DFT results

hybrid DFT (HSE06) run on hexagonal La₂O₃, V_O-F_O, ground-state structure at each charge state q (remark: the spin is unsure; the supercell may bias an open shell's anisotropy; not checked against measurements) finished: thermodynamic transition level ε(-2/-3) relative to the valence band maximum at a hydrostatic volumetric strain of -1.5% = 5.152 eV, thermodynamic transition level ε(-2/-3) relative to the valence band maximum at a hydrostatic volumetric strain of +1.5% = 5.058 eV, defect level E(-2/-3) − Ev, (001) biaxial strain of -2% = 5.228 eV, defect level E(-2/-3) − Ev, (001) biaxial strain of +2% = 4.857 eV, (-2/-3) charge transition level above the VBM at -1% strain under uniaxial stress along [100], most favorable defect orientation = 5.086 eV, (-2/-3) charge transition level above the VBM at +1% strain under uniaxial stress along [100], most favorable defect orientation = 5.072 eV
hybrid DFT (HSE06) run on rock-salt MgO, V_O-Ti_Mg, ground-state structure at each charge state q (remark: the supercell may bias an open shell's anisotropy; not checked against measurements) finished: thermodynamic transition level ε(0/-1) relative to the valence band maximum at a hydrostatic volumetric strain of -1.5% = 6.343 eV, thermodynamic transition level ε(0/-1) relative to the valence band maximum at a hydrostatic volumetric strain of +1.5% = 6.223 eV, (0/-1) transition level above the valence band maximum under -2% biaxial (001) in-plane strain, for the lowest-energy orientation = 6.293 eV, (0/-1) transition level above the valence band maximum under +2% biaxial (001) in-plane strain, for the lowest-energy orientation = 6.054 eV, (0/-1) charge transition level above the VBM at -1% strain under uniaxial stress along [110], most favorable defect orientation = 6.266 eV, (0/-1) charge transition level above the VBM at +1% strain under uniaxial stress along [110], most favorable defect orientation = 6.189 eV
hybrid DFT (HSE06) run on bixbyite In₂O₃, Oᵢ-Mo_In, ground-state structure at each charge state q (remark: the supercell may bias an open shell's anisotropy; not checked against measurements) finished: thermodynamic transition level ε(+1/0) relative to the valence band maximum at a hydrostatic volumetric strain of -1.5% = 2.316 eV, thermodynamic transition level ε(+1/0) relative to the valence band maximum at a hydrostatic volumetric strain of +1.5% = 2.330 eV, (+1/0) transition level above the valence band maximum under -2% biaxial (001) in-plane strain, for the lowest-energy orientation = 2.299 eV, (+1/0) transition level above the valence band maximum under +2% biaxial (001) in-plane strain, for the lowest-energy orientation = 2.356 eV, (+1/0) charge transition level above the VBM at -1% strain under uniaxial stress along [110], most favorable defect orientation = 2.327 eV, (+1/0) charge transition level above the VBM at +1% strain under uniaxial stress along [110], most favorable defect orientation = 2.329 eV
hybrid DFT (HSE06) run on β-Si₃N₄, C_Si-C_Si, ground-state structure at each charge state q (remark: the pair may not be bound; its two charges lie on unlike sites or axes; not checked against measurements) finished: thermodynamic transition level ε(0/-2) relative to the valence band maximum at a hydrostatic volumetric strain of -1.5% = 3.236 eV, thermodynamic transition level ε(0/-2) relative to the valence band maximum at a hydrostatic volumetric strain of +1.5% = 3.187 eV, defect level E(0/-2) − Ev, (001) biaxial strain of -2% = 3.037 eV, defect level E(0/-2) − Ev, (001) biaxial strain of +2% = 3.397 eV, (0/-2) charge transition level above the VBM at -1% strain under uniaxial stress along [100], most favorable defect orientation = 3.156 eV, (0/-2) charge transition level above the VBM at +1% strain under uniaxial stress along [100], most favorable defect orientation = 3.223 eV
hybrid DFT (HSE06) run on cubic Y₂O₃ in No. 206, Zr_Y-Zr_Y, ground-state structure at each charge state q (remark: the pair may not be bound; not checked against measurements) finished: thermodynamic transition level ε(+2/0) relative to the valence band maximum at a hydrostatic volumetric strain of -1.5% = 4.877 eV, thermodynamic transition level ε(+2/0) relative to the valence band maximum at a hydrostatic volumetric strain of +1.5% = 4.812 eV, (+2/0) transition level above the valence band maximum under -2% biaxial (001) in-plane strain, for the lowest-energy orientation = 4.845 eV, (+2/0) transition level above the valence band maximum under +2% biaxial (001) in-plane strain, for the lowest-energy orientation = 4.729 eV, (+2/0) charge transition level above the VBM at -1% strain under uniaxial stress along [110], most favorable defect orientation = 4.841 eV, (+2/0) charge transition level above the VBM at +1% strain under uniaxial stress along [110], most favorable defect orientation = 4.824 eV
hybrid DFT (HSE06) run on monoclinic HfO₂, W_Hf-Lu_Hf, ground-state structure at each charge state q (remark: the supercell may bias an open shell's anisotropy; not checked against measurements) finished: thermodynamic transition level ε(0/-1) relative to the valence band maximum at a hydrostatic volumetric strain of -1.5% = 3.768 eV, thermodynamic transition level ε(0/-1) relative to the valence band maximum at a hydrostatic volumetric strain of +1.5% = 3.677 eV, defect level E(0/-1) − Ev, (001) biaxial strain of -2% = 3.910 eV, defect level E(0/-1) − Ev, (001) biaxial strain of +2% = 3.578 eV, (0/-1) charge transition level above the VBM at -1% strain under uniaxial stress along [100] = 3.770 eV, (0/-1) charge transition level above the VBM at +1% strain under uniaxial stress along [100] = 3.657 eV
hybrid DFT (HSE06) run on wurtzite GaN, Be_Ga-B_Ga, ground-state structure at each charge state q (remark: the pair may not be bound; not checked against measurements) finished: thermodynamic transition level ε(0/-1) relative to the valence band maximum at a hydrostatic volumetric strain of -1.5% = 0.856 eV, thermodynamic transition level ε(0/-1) relative to the valence band maximum at a hydrostatic volumetric strain of +1.5% = 1.001 eV, defect level E(0/-1) − Ev, (001) biaxial strain of -2% = 0.819 eV, defect level E(0/-1) − Ev, (001) biaxial strain of +2% = 0.863 eV, (0/-1) charge transition level above the VBM at -1% strain under uniaxial stress along [100], most favorable defect orientation = 0.877 eV, (0/-1) charge transition level above the VBM at +1% strain under uniaxial stress along [100], most favorable defect orientation = 0.903 eV
hybrid DFT (HSE06) run on rutile GeO2 in P42/mnm, Os on Ge's site, in its lowest form at each charge (remark: the spin is unsure; the supercell may bias an open shell's anisotropy; not checked against measurements) finished: thermodynamic transition level ε(+1/0) relative to the valence band maximum at a hydrostatic volumetric strain of -1.5% = 1.682 eV, thermodynamic transition level ε(+1/0) relative to the valence band maximum at a hydrostatic volumetric strain of +1.5% = 1.692 eV, defect level E(+1/0) − Ev, (001) biaxial strain of -2% = 1.633 eV, defect level E(+1/0) − Ev, (001) biaxial strain of +2% = 1.786 eV, (+1/0) charge transition level above the VBM at -1% strain under uniaxial stress along [100] = 1.683 eV, (+1/0) charge transition level above the VBM at +1% strain under uniaxial stress along [100] = 1.704 eV
hybrid DFT (HSE06) run on 4H-SiC in No. 186, V_Si-V_C, ground-state structure at each charge state q (remark: the spin is unsure; its two charges lie on unlike sites or axes; not checked against measurements) finished: thermodynamic transition level ε(0/-1) relative to the valence band maximum at a hydrostatic volumetric strain of -1.5% = 2.016 eV, thermodynamic transition level ε(0/-1) relative to the valence band maximum at a hydrostatic volumetric strain of +1.5% = 1.978 eV, defect level E(0/-1) − Ev, (001) biaxial strain of -2% = 1.773 eV, defect level E(0/-1) − Ev, (001) biaxial strain of +2% = 1.966 eV, (0/-1) charge transition level above the VBM at -1% strain under uniaxial stress along [100], most favorable defect orientation = 1.935 eV, (0/-1) charge transition level above the VBM at +1% strain under uniaxial stress along [100], most favorable defect orientation = 1.955 eV
hybrid DFT (HSE06) run on Si-I, Sb_Si-Au_Si, ground-state structure at each charge state q (remark: the spin is unsure) finished: thermodynamic transition level ε(+1/0) relative to the valence band maximum at a hydrostatic volumetric strain of -1.5% = 0.284 eV, thermodynamic transition level ε(+1/0) relative to the valence band maximum at a hydrostatic volumetric strain of +1.5% = 0.298 eV, (+1/0) transition level above the valence band maximum under -2% biaxial (001) in-plane strain, for the lowest-energy orientation = 0.249 eV, (+1/0) transition level above the valence band maximum under +2% biaxial (001) in-plane strain, for the lowest-energy orientation = 0.061 eV, (+1/0) charge transition level above the VBM at -1% strain under uniaxial stress along [110], most favorable defect orientation = 0.208 eV, (+1/0) charge transition level above the VBM at +1% strain under uniaxial stress along [110], most favorable defect orientation = 0.242 eV
hybrid DFT (HSE06) run on alpha-Al₂O₃, Ge_Al-C_Al, ground-state structure at each charge state q (remark: the supercell may bias an open shell's anisotropy; not checked against measurements) finished: thermodynamic transition level ε(+2/+1) relative to the valence band maximum at a hydrostatic volumetric strain of -1.5% = 4.332 eV, thermodynamic transition level ε(+2/+1) relative to the valence band maximum at a hydrostatic volumetric strain of +1.5% = 4.474 eV, defect level E(+2/+1) − Ev, (001) biaxial strain of -2% = 4.147 eV, (+2/+1) charge transition level above the VBM at -1% strain under uniaxial stress along [100] = 4.358 eV, (+2/+1) charge transition level above the VBM at +1% strain under uniaxial stress along [100] = 4.410 eV
hybrid DFT (HSE06) run on monoclinic Ga₂O₃, Ti_Ga-Ca_Ga, ground-state structure at each charge state q (remark: the supercell may bias an open shell's anisotropy; not checked against measurements) finished: thermodynamic transition level ε(+1/0) relative to the valence band maximum at a hydrostatic volumetric strain of -1.5% = 0.487 eV, thermodynamic transition level ε(+1/0) relative to the valence band maximum at a hydrostatic volumetric strain of +1.5% = 0.510 eV, defect level E(+1/0) − Ev, (001) biaxial strain of +2% = 0.406 eV, (+1/0) charge transition level above the VBM at -1% strain under uniaxial stress along [100] = 0.496 eV, (+1/0) charge transition level above the VBM at +1% strain under uniaxial stress along [100] = 0.491 eV
hybrid DFT (HSE06) run on wurtzite AlN in No. 186, Hf_Al-Ge_Al, ground-state structure at each charge state q (remark: not checked against measurements) finished: thermodynamic transition level ε(0/-1) relative to the valence band maximum at a hydrostatic volumetric strain of -1.5% = 4.738 eV, thermodynamic transition level ε(0/-1) relative to the valence band maximum at a hydrostatic volumetric strain of +1.5% = 4.698 eV, defect level E(0/-1) − Ev, (001) biaxial strain of -2% = 4.974 eV, defect level E(0/-1) − Ev, (001) biaxial strain of +2% = 4.444 eV, (0/-1) charge transition level above the VBM at -1% strain under uniaxial stress along [100], most favorable defect orientation = 4.775 eV, (0/-1) charge transition level above the VBM at +1% strain under uniaxial stress along [100], most favorable defect orientation = 4.680 eV
hybrid DFT (HSE06) run on alpha-quartz SiO2 in P3221, N on O's site next to Sn on Si's site, in its lowest form at each charge (remark: the supercell may bias an open shell's anisotropy; its two charges lie on unlike sites or axes; not checked against measurements) finished: thermodynamic transition level ε(0/-1) relative to the valence band maximum at a hydrostatic volumetric strain of -1.5% = 3.619 eV, thermodynamic transition level ε(0/-1) relative to the valence band maximum at a hydrostatic volumetric strain of +1.5% = 3.606 eV, defect level E(0/-1) − Ev, (001) biaxial strain of -2% = 3.653 eV, defect level E(0/-1) − Ev, (001) biaxial strain of +2% = 3.560 eV, (0/-1) charge transition level above the VBM at -1% strain under uniaxial stress along [100], most favorable defect orientation = 3.616 eV, (0/-1) charge transition level above the VBM at +1% strain under uniaxial stress along [100], most favorable defect orientation = 3.586 eV
hybrid DFT (HSE06) run on ordered Hf₀.₅Zr₀.₅O₂ in No. 7, Sr_Hf-C_O, ordered alloy, lowest-energy configuration for each charge state (remark: the supercell may bias an open shell's anisotropy; its two charges lie on unlike sites or axes; not checked against measurements) finished: thermodynamic transition level ε(0/-1) relative to the valence band maximum at a hydrostatic volumetric strain of -1.5% = 3.389 eV, thermodynamic transition level ε(0/-1) relative to the valence band maximum at a hydrostatic volumetric strain of +1.5% = 3.433 eV, defect level E(0/-1) − Ev, (001) biaxial strain of -2% = 3.128 eV, (0/-1) charge transition level above the VBM at -1% strain under uniaxial stress along [100] = 3.456 eV, (0/-1) charge transition level above the VBM at +1% strain under uniaxial stress along [100] = 3.367 eV
hybrid DFT (HSE06) run on monoclinic ZrO2 in P21/c, Ca on Zr's site next to a vacancy of O, in its lowest form at each charge (remark: the supercell may bias an open shell's anisotropy; not checked against measurements) finished: thermodynamic transition level ε(-1/-2) relative to the valence band maximum at a hydrostatic volumetric strain of -1.5% = 4.905 eV, thermodynamic transition level ε(-1/-2) relative to the valence band maximum at a hydrostatic volumetric strain of +1.5% = 4.865 eV, defect level E(-1/-2) − Ev, (001) biaxial strain of -2% = 5.017 eV, defect level E(-1/-2) − Ev, (001) biaxial strain of +2% = 4.789 eV, (-1/-2) charge transition level above the VBM at -1% strain under uniaxial stress along [100] = 4.906 eV, (-1/-2) charge transition level above the VBM at +1% strain under uniaxial stress along [100] = 4.851 eV
hybrid DFT (HSE06) run on zinc-blende Si₀.₅Ge₀.₅ in No. 216, Nb_Si, ordered alloy, lowest-energy configuration for each charge state (remark: not checked against measurements) finished: thermodynamic transition level ε(0/-1) relative to the valence band maximum at a hydrostatic volumetric strain of -1.5% = 0.451 eV, thermodynamic transition level ε(0/-1) relative to the valence band maximum at a hydrostatic volumetric strain of +1.5% = 0.440 eV, (0/-1) transition level above the valence band maximum under -2% biaxial (001) in-plane strain, for the lowest-energy orientation = 0.430 eV, (0/-1) transition level above the valence band maximum under +2% biaxial (001) in-plane strain, for the lowest-energy orientation = 0.304 eV, (0/-1) charge transition level above the VBM at -1% strain under uniaxial stress along [110], most favorable defect orientation = 0.396 eV, (0/-1) charge transition level above the VBM at +1% strain under uniaxial stress along [110], most favorable defect orientation = 0.411 eV
hybrid DFT (HSE06) run on diamond-cubic Ge, vanadium interstitial, ground-state structure at each charge state q (remark: a doubtful electronic state) finished: thermodynamic transition level ε(+2/+1) relative to the valence band maximum at a hydrostatic volumetric strain of -1.5% = 0.322 eV, thermodynamic transition level ε(+2/+1) relative to the valence band maximum at a hydrostatic volumetric strain of +1.5% = 0.346 eV, (+2/+1) transition level above the valence band maximum under -2% biaxial (001) in-plane strain, for the lowest-energy orientation = 0.173 eV, (+2/+1) transition level above the valence band maximum under +2% biaxial (001) in-plane strain, for the lowest-energy orientation = 0.148 eV, (+2/+1) charge transition level above the VBM at -1% strain under uniaxial stress along [110], most favorable defect orientation = 0.255 eV, (+2/+1) charge transition level above the VBM at +1% strain under uniaxial stress along [110], most favorable defect orientation = 0.289 eV
hybrid DFT (HSE06) run on zinc-blende GaAs in No. 216, N_As-Ga_As, ground-state structure at each charge state q (remark: the spin is unsure) finished: thermodynamic transition level ε(0/-1) relative to the valence band maximum at a hydrostatic volumetric strain of -1.5% = 0.500 eV, thermodynamic transition level ε(0/-1) relative to the valence band maximum at a hydrostatic volumetric strain of +1.5% = 0.508 eV, (0/-1) transition level above the valence band maximum under -2% biaxial (001) in-plane strain, for the lowest-energy orientation = 0.424 eV, (0/-1) transition level above the valence band maximum under +2% biaxial (001) in-plane strain, for the lowest-energy orientation = 0.328 eV, (0/-1) charge transition level above the VBM at -1% strain under uniaxial stress along [110], most favorable defect orientation = 0.436 eV, (0/-1) charge transition level above the VBM at +1% strain under uniaxial stress along [110], most favorable defect orientation = 0.478 eV
hybrid DFT (HSE06) run on zinc-blende CdTe, Ti_Cd, ground-state structure at each charge state q (remark: not checked against measurements) finished: thermodynamic transition level ε(+1/0) relative to the valence band maximum at a hydrostatic volumetric strain of -1.5% = 0.722 eV, thermodynamic transition level ε(+1/0) relative to the valence band maximum at a hydrostatic volumetric strain of +1.5% = 0.729 eV, (+1/0) transition level above the valence band maximum under -2% biaxial (001) in-plane strain, for the lowest-energy orientation = 0.685 eV, (+1/0) transition level above the valence band maximum under +2% biaxial (001) in-plane strain, for the lowest-energy orientation = 0.648 eV, (+1/0) charge transition level above the VBM at -1% strain under uniaxial stress along [110], most favorable defect orientation = 0.689 eV, (+1/0) charge transition level above the VBM at +1% strain under uniaxial stress along [110], most favorable defect orientation = 0.705 eV
hybrid DFT (HSE06) run on rutile SnO2 in P42/mnm, Au on Sn's site, in its lowest form at each charge (remark: the supercell may bias an open shell's anisotropy; a doubtful electronic state; not checked against measurements) finished: thermodynamic transition level ε(+1/0) relative to the valence band maximum at a hydrostatic volumetric strain of -1.5% = 1.973 eV, thermodynamic transition level ε(+1/0) relative to the valence band maximum at a hydrostatic volumetric strain of +1.5% = 1.857 eV, defect level E(+1/0) − Ev, (001) biaxial strain of -2% = 1.957 eV, (+1/0) charge transition level above the VBM at -1% strain under uniaxial stress along [100] = 1.920 eV, (+1/0) charge transition level above the VBM at +1% strain under uniaxial stress along [100] = 1.912 eV